Calculated properties

r2SCAN predicts that Mg3Se2S (Immm) has a highest polar LO phonon frequency of 355 cm⁻¹.